Calculated properties

When an aluminum-on-iron substitution in cubic FeO₃Sr (1 out of 8) is calculated with LDA, the D(E) averaged from about 0.4 eV below to about 0.4 eV above EF is 0.251 states/eV per atom, the net spin magnetisation per cell is 24.17 Bohr magnetons and the maximum local spin moment is 2.784 Bohr magnetons.
We ran HISS on LaAu2Ge2 in P4/nmm and found that its D(E) averaged from about 0.4 eV below to about 0.4 eV above EF is 0.279 states/eV per atom.
When the chromium phosphide CrP in P6̄m2 is calculated with PBEsol, the D(E) averaged from about 0.4 eV below to about 0.4 eV above EF is 0.566 states/eV per atom.
When a neutral missing tellurium atom (site 2 of 2) in PSi₂Te₃Y₆ in C2/m (periodic cell with 36 atoms) is calculated with SG4, the D(E) averaged from about 0.4 eV below to about 0.4 eV above EF is 0.334 states/eV per atom.
When intermetallic TaPd₃ in P2₁/m is calculated with r2SCAN, the D(E) averaged from about 0.4 eV below to about 0.4 eV above EF is 0.413 states/eV per atom.
We ran LDA (VWN) on Cd substituting for Pt in PtIn2 in Fm-3m (25% Cd) and found that its D(E) averaged from about 0.4 eV below to about 0.4 eV above EF is 0.389 states/eV per atom.
We ran GAM on a magnesium-on-palladium substitution (4-fold site) in palladium silicide Pd₂Si in P31m (1 out of 18) and found that its D(E) averaged from about 0.4 eV below to about 0.4 eV above EF is 0.182 states/eV per atom.
We ran OFR2 on a neutral missing iron atom in lithium strontium iron oxide LiSr₄Fe₃O₁₂ in Im3̄m (periodic cell with 40 atoms) and found that its D(E) averaged from about 0.4 eV below to about 0.4 eV above EF is 0.437 states/eV per atom, its spin polarisation of the electronic states near the Fermi level is -28.67 %, its net spin magnetisation per cell is 17.26 Bohr magnetons and its maximum local spin moment is 2.417 Bohr magnetons.
When intermetallic La₂Au₃GaAl₄ in C222 is calculated with SCAN+rVV10, the D(E) averaged from about 0.4 eV below to about 0.4 eV above EF is 0.424 states/eV per atom.
We ran PBEsol on a neutral Si-on-Co antisite in Cu2CoSiO5 in C2/m (36-atom cell) (remark: doubtful: the moment doesn't fit the electron count, so bands are partly filled on this k-mesh) and found that its D(E) averaged from about 0.4 eV below to about 0.4 eV above EF is 0.452 states/eV per atom, its spin polarisation of the electronic states near the Fermi level is -44.01 %, its net spin magnetisation per cell is 14.71 Bohr magnetons and its maximum local spin moment is 2.562 Bohr magnetons.
We ran r2SCAN on a gold-on-iridium substitution in intermetallic IrAg₂CuAl₄ in P3m1 (1 out of 4) and found that its D(E) averaged from about 0.4 eV below to about 0.4 eV above EF is 0.203 states/eV per atom.
When ZrPtS3Te in P3m1 is calculated with rVV10 (remark: doubtful: the average over energy may be far from the value at the Fermi level itself, and can even change the other way), the D(E) averaged from about 0.4 eV below to about 0.4 eV above EF is 0.273 states/eV per atom.
We ran LDA on the titanium palladium nitride Ti₂PdN in R3̄m (remark: doubtful: the average over energy may be far from the value at the Fermi level itself, and can even change the other way) and found that its D(E) averaged from about 0.4 eV below to about 0.4 eV above EF is 0.691 states/eV per atom.
We ran sX-LDA on a neutral Al-on-Y antisite (6-fold site) in Y3Al2 in P4/mbm (30-atom cell) and found that its D(E) averaged from about 0.4 eV below to about 0.4 eV above EF is 1.010 states/eV per atom.
When a neutral Ni-on-Mg antisite in MgScNiCu in F-43m (32-atom cell) is calculated with PBEsol, the D(E) averaged from about 0.4 eV below to about 0.4 eV above EF is 0.677 states/eV per atom.
We ran r2SCAN on a neutral native copper interstitial in intermetallic CuGa₅ in I4/mcm (periodic cell with 24 atoms) and found that its D(E) averaged from about 0.4 eV below to about 0.4 eV above EF is 0.317 states/eV per atom.